DFT results

B2GP-PLYP-D3(BJ)//ωB97X-D3(BJ) predicts that the gas-phase ion-pair formation e⁻ + Co(CO)2(NO)(NMe3) → Co(CO)(NO)(NMe3)⁻ + CO⁺ + e⁻ (remark: not checked against measurements) has a thermochemical threshold energy at 0 K of 15.05 eV.

r2SCAN on PBEsol geometries predicts that randomly placed Cl atoms on Ni sites in NiAl [Pm-3m] (6.1 per 100 lattice sites, or 12% of the Ni sites) (remark: many defects may have changed form on relaxing) has a density of states at the Fermi level of 0.32 states/(eV atom).

ωB97M-V/SMD//B3LYP-D4 predicts that the second transition state in the aqueous cleavage of the Hf-O bond of HfF3-OSi(OH)3 (a cluster model of a silicate of Hf) by HF2⁻ (3 further explicit waters, etchant at 1 mol/L, a path on which the metal first binds the new group; at this point: Hf-F forms and H transfer) has a Hf-O Wiberg bond order (bond to the leaving group) of 0.67, an intrinsic atomic orbital charge on the central Hf of 1.84 e, an intrinsic atomic orbital charge on the leaving O of -0.99 e and a Hf-F Wiberg bond order (forming bond) of 0.12.

HISS predicts that a vacancy of La in rhombohedral LaAlO3 [R-3c] (net spin 2 μB at charge -1 and 1 μB at charge -2) (remark: such values missed their lab check) has an effective phonon energy (charge -1, along the -1/-2 configuration coordinate) of 24 meV, a relaxation energy (charge -2, from the geometry of charge -1) of 1.55 eV, a Huang Rhys factor (charge -2, from the geometry of charge -1) of 50, an effective phonon energy (charge -2, along the -1/-2 configuration coordinate) of 26 meV and an emission width at 0 K (electron capture at charge -1) of 0.55 eV.

r2SCAN with semicore states gives an In atom (bonded to 5 O at 2.02 to 2.20 Å) in amorphous InGaZnO_x (In/Ga/Zn molar ratio 2/3/1) (no defects, quench #4) (remark: such values missed their lab check, which had only other elements; a learned potential made the glass; the sign means little, as η is near 1) a quadrupole coupling C_Q of ¹¹⁵In of 192 MHz.

r2SCAN+rVV10 predicts that PH3 adsorbed on bare zinc-blende ZnS(110) (coverage 0.82 per nm², intact) has a deformation energy of the surface of 0.22 eV, a deformation energy of the adsorbate of 0.08 eV, an interaction energy of the deformed adsorbate and surface of -1.11 eV, a nonlocal dispersion term of the adsorption energy of -0.16 eV, a zero-point energy change on adsorption of 0.08 eV and a highest harmonic wavenumber of the adsorbate of 2477 cm-1.

PBEsol predicts that randomly placed Mg atoms on Ta sites in Ta [Im-3m] (12.0 defects per 100 lattice sites) has a root-mean-square displacement of the atoms from their lattice sites of 0.07 Å and a largest principal strain against the perfect crystal at equal volume (in any cell, uncertain by up to 2 points) of 0.3 %.

PBEsol gives the band of the O-H stretch of OH bonded to Si (one mode per cell) at the reacting site before the step O-H* + O-MoO2Cl* → (O)2MoO2* + HCl (earlier: MoO2Cl2 binds at O-H and loses Cl as HCl) on Si(100)-(2×1), with one OH and one H on each dimer, and every OH on the same side of the row (1.2 nm² cell) (remark: not checked against measurements; another conformer than in r2SCAN+rVV10) an infrared intensity (per cell, field normal to the surface) of 16 km/mol.

PBE0-D3(BJ)//ωB97X-D3(BJ) gives the gas-phase ligand exchange TaH3Cp2 + SiH2Cl2 → TaH2Cp2Cl + SiH3Cl (remark: not checked against measurements; part of the path wasn't followed, so the barrier may be higher) an activation enthalpy at 298 K (from separated reactants, singlet path) of 75.3 kJ/mol.

r2SCAN on r2SCAN+rVV10 geometries gives a free-standing (001) slab of polar orthorhombic (Pca21) ZrO2 with 6 cation layers (c as polar axis, F⁻ bound to the positive polar surface and F on O sites of the negative one, areal density 1 per 27 Å² each) (remark: not checked against measurements; rough, as the bare film leaves this phase) an energy change from the bare film (per pair of charges put on the faces, taking up HF and giving off H2O, negative if favorable) of -1.447 eV.

HSE06-D3(BJ)//r2SCAN+rVV10 gives the reaction B-O-H* + GaMe3 → B-O-GaMe2* + CH4 (next cycle's ligand exchange; following O-H* + BCl3 → O-BCl2* + HCl and then O-BCl2* + H2O → O-BCl(OH)* + HCl and then O-BCl(OH)* + H2O → O-B(OH)2* + HCl; the grafted B is bonded to one O of the surface) on α-cristobalite SiO2(101) with a single-silanol density of 4.9 nm⁻² (in-plane supercell area of 1.63 nm²) (remark: not checked against measurements) an adsorption energy before reaction (negative if bound) of -0.84 eV, a reaction energy (from the separated reactants to the separated products) of -1.13 eV, a reaction energy (from the separated reactants to the separated products, at the best site found) of -1.67 eV, a reaction energy (from the separated reactants to the adsorbed products, before desorption) of -1.30 eV and a desorption energy of the gaseous product of 0.18 eV.

rev-vdW-DF2 gives the reaction AlI3* → AlI2* + I* on Al-terminated Al3Ti(110) precovered with 3.6 CH3CH(CH3)O per nm² (1.4 nm² cell) (remark: this method missed its lab check on clean surfaces' barriers; the layer rearranges into a higher form than its reference, and a lower one may exist; an adsorbed state may be short-lived; it may split as it lands; the saddle has no imaginary mode on a rigid slab) an activation barrier from the adsorbed reactant of 0.00 eV.

r²SCAN gives Li on Dy's site in Dy2O3 [Ia-3] (on the 8a site with 6 O neighbours at a mean 2.28 Å) (remark: this charge state isn't settled) a distance from the Li atom to its nearest neighbour, O (charge +2) of 1.97 Å, a displacement of the Li atom from the lattice site (charge +2) of 0.79 Å, a distance from the Li atom to its nearest neighbour, O (charge +1) of 1.96 Å, a displacement of the Li atom from the lattice site (charge +1) of 0.66 Å, a distance from the Li atom to its nearest neighbour, O (charge -1) of 2.06 Å and a displacement of the Li atom from the lattice site (charge -1) of 0.33 Å.

PBEsol ΔSCF on r2SCAN geometries gives a Ti atom (bonded to 5 N at 1.97 to 2.12 Å and 1 F at 2.37 Å; bonded to the added F; 2.2 Å into the electrode from the electrode's outer plane) at interstitial F (2.3 Å into the electrode from the electrode's outer plane) in a stack of monoclinic HfO2(010) between TiN(001) electrodes (remark: atoms' shifts narrowly missed their lab check; one small model of the interface; the stack has a lower, rebuilt form; includes a wider rearrangement of the stack; atoms move off their sites) a core-level Ti 2p3/2 binding energy (from the Fermi level, calibrated to one measured line) of 455.20 eV, a core-level Ti 2p binding-energy shift (relative to the mean line inside the electrode without the defect) of -0.32 eV, an initial-state part of the Ti 2p shift (relative to the mean line inside the electrode without the defect) of -0.39 eV and a final-state (screening) part of the Ti 2p shift (relative to the mean line inside the electrode without the defect) of 0.07 eV.

B3LYP-D4/C-PCM gives the aqueous cleavage of the Si-O bond of SiH(SiH3)2-OH (a cluster model of silicon) by acid hydrolysis with H3O⁺ (3 additional explicit water molecules, 1 M etchant, associative mechanism) (remark: this method missed its lab check; probably too high, as the hydronium must stay beside the bond) a Gibbs energy rise at 25 °C (between the two points that set ωB97M-V's barrier) of 58.2 kJ/mol.

B3LYP-D4/C-PCM with no outer waters gives the dication [Hf(C3H4O3)(H2O)6]²⁺ in water (dodecahedral, singlet, ligand bound by 1 alcohol O and 1 carboxyl O; ligand, in any protonation state: L-lactate) a O-H bond length of the most positive H of 0.972 Å, a zero-point energy of 582.9 kJ/mol and a coordination number of Hf of 8.